monoclinic HfO2 (P21/c), C on O's site next to La on Hf's site, charge 0, spin 1/2, on the O site with 4 Hf at a mean 2.20 Å, about C1 symmetry, nucleus: O with 3 Hf at 2.02 to 2.14 Å, 4.49 Å from the atom with the most spin / HSE06 / ¹⁷O principal hyperfine coupling constant (smallest in magnitude) -9.11 MHz / ¹⁷O principal hyperfine coupling constant (middle by magnitude) -9.17 MHz / ¹⁷O principal hyperfine coupling constant (largest in magnitude) -16.6 MHz / core spin-polarisation contribution to A_iso(¹⁷O) 1.91 MHz